Computed values

perovskite SrHfO3 with 1 Hf for Sr and 1 Sr vacancy in 8 formula units, lowest arrangement found, stress-free, space group Pmm2, pseudocubic axes a ≤ b ≤ c by r2SCAN+rVV10 (remark: this method missed its lab check) => soft-mode wavenumber along a 54 1/cm, frequency of the soft mode polarized along b 79 1/cm, soft-mode frequency (E ∥ c) 195 1/cm, ratio of the soft-mode dielectric strength to the ionic permittivity along a 0.32, fractional soft-mode contribution to ε<sub>ion</sub> along b 0.12, relative weight of the soft mode in the phonon part of the permittivity (E ∥ c) 0.24